Computed values

PdCuGa, (100)-oriented film, thickness ≈ 8 Å, Pt substituted for the outermost Cu / r2SCAN meta-GGA / theoretical band gap: 0.0 eV
chalcopyrite cadmium silicon arsenide / HSE06 hybrid DFT / mass per unit volume: 5.037 g/cm³ / mean nearest-neighbour (NN) spacing: 2.435 Å / unit cell dimension a: 5.914 Å / unit-cell edge length c: 10.95 Å / mean Cd–neighbor distance (4 nearest neighbors): 2.651 Å; vs expt.: density = 5.117 g/cm³ (chalcopyrite, X-ray), a = 5.884, c = 10.882 Å (chalcopyrite, 298 K)
BaSrAg2Te2F2 (space group P4mm, no. 99), point defect Y_Sr, substitution level 1/4 / PET-OMat-S (machine-learned potential) / energy of substitution: 0.8 eV
magnesium hafnate (MgHfO3) (space group R-3, no. 148) / HSE06 hybrid DFT / volume per atom: 11 A^3/atom
HfRuPtSi2(100) surface (space group I-4m2, no. 119), 5.9 Å slab / DFT-LDA / theoretical band gap: 0.0 eV
LaPd2F8 (space group C2/m, no. 12), point defect Ag_Pd, substitution level 1/6 / r2SCAN meta-GGA / energy of substitution: 0.9 eV
Mg14YSn (space group Amm2, no. 38) / r2SCAN meta-GGA / unit cell dimension a: 10.38 Å / length of lattice vector b: 6.312 Å / unit-cell edge length c: 11.35 Å
SrIrZnSn(11-20) surface (space group R3m, no. 160), 4.4 Å slab / r2SCAN meta-GGA (remark: doubtful) / near-Fermi-level density of states (DOS, window half-width ≈ 0.2 eV): 0.422 states/eV per atom
Mg5STe4 (space group I-4m2, no. 119) / mBEEF / hole eff. mass (directional harmonic avg.): 0.588 m_0
gamma-pentaniobium trisilicide, point defect Re_Si, substitution level 1/12 / DFT (PBEsol) / energy of substitution: 2.3 eV
Ba2Ca3Ag2 (space group C2/m, no. 12) / PET-MAD-S 1.6 (machine-learned potential) (remark: doubtful: it relaxed to a cell whose proportions differ from the given one's by over 8%) / heat of formation: -0.2 eV atom⁻¹
RuPt4Cu2Al (space group P4/mmm, no. 123), point defect Ru_Pt^0, 32-atom supercell / r²SCAN+SOC / near-Fermi-level density of states (DOS, window half-width ≈ 0.4 eV): 0.829 states/eV per atom
pseudobrookite Sc2TiO5(001) surface, 10.0 Å slab / r2SCAN meta-GGA / electron affinity: 3.8 eV
ZrNiGe(10-10) surface (space group P63mc, no. 186), 14.1 Å slab / HSEsol (remark: doubtful: it includes the strain energy of another functional's geometry) / surface formation energy: 2.6 J/m2
ZrPdAg (space group P4/nmm), Mo substituting for Zr, 1 in 8 / r2SCAN meta-GGA / unit cell dimension a: 3.367 Å / unit-cell edge length c: 9.470 Å / mean dopant-site bond length (CN = 14): 3.060 Å / volume change per atom: -1.857 %
Sr5Ga2(001) surface (space group C2/c, no. 15), 8.1 Å slab / r2SCAN meta-GGA / electron work function: 2.7 eV
AgCu3Al3(11-20) surface (space group R3m, no. 160), 6.9 Å slab / r2SCAN meta-GGA / surface formation energy: 1.2 J/m2
La2PoTe (space group P4/mmm, no. 123) / HSEsol / volume per atom: 34 A^3/atom
HfNi4P2 (space group P42/mnm, no. 136), point defect V_P^0, 28-atom simulation cell, with respect to the elemental phases / HSE06 hybrid DFT (remark: doubtful: it includes the strain energy of another functional's geometry) / E_f: 3.7 eV
Pd4NiAlP (space group P4/mmm, no. 123), point defect Cu_Pd, substitution level 1/16 / r2SCAN meta-GGA / energy of substitution: 0.8 eV
HgZnS2(010) surface (space group Pna21, no. 33), 4.0 Å slab / r2SCAN meta-GGA / electron affinity: 3.8 eV
Rb2InBiI6 (space group R3, no. 146) / DFT (PBEsol) / mass per unit volume: 4.488 g/cm³ / mean nearest-neighbour (NN) spacing: 3.214 Å / unit cell dimension a: 8.645 Å / unit-cell edge length c: 21.55 Å / mean Rb–neighbor distance (6 nearest neighbors): 3.742 Å
Al3As2Sb (space group P63mc, no. 186) / r2SCAN meta-GGA / volume per atom: 25 A^3/atom
TiCu2Al (space group P4mm, no. 99), point defect V_Ti^0 (site 2 of 3), 48-atom supercell / r2SCAN meta-GGA / average nearest-neighbor outward relaxation at the defect site: -0.078 Å / maximum change in position of a host atom: 0.244 Å
SrLaNiO4 (space group I4mm, no. 107), point defect Sn_Ni, substitution level 1/5 / DFT (PBEsol) (remark: doubtful) / energy of substitution: -1.0 eV
BeZnS2(010) surface (space group Pmn21, no. 31), 14.5 Å slab / r2SCAN meta-GGA / surface formation energy: 0.6 J/m2
Ag2HgSnOTe3 (space group Cm, no. 8) / DFT (PBEsol) / theoretical band gap: 0.0 eV
ScSCl (space group Pmmn), sheet, 1 layer / TPSS / hole eff. mass (directional harmonic avg.): 0.451 m_0
IrAg2CuAl4 (space group P3m1, no. 156) / DFT (PBEsol) / near-Fermi-level density of states (DOS, window half-width ≈ 0.4 eV): 0.245 states/eV per atom
Mg3Y2 (space group P4/mmm, no. 123), point defect V_Y^0 (8-fold site), 40-site supercell, μ_Y at the Y-rich limit / DFT (PBEsol) / E_f: 1.7 eV
CoNi2, (0001) film, about 12 Å thick ({111} on the underlying cubic axes) / DFT (PBEsol) / electron work function: 5.0 eV
Sr2Ir3Rh (space group R-3m), Na substituting for Sr, 1 in 8 / AM05+U+SOC / near-Fermi-level density of states (DOS, window half-width ≈ 0.4 eV): 0.937 states/eV per atom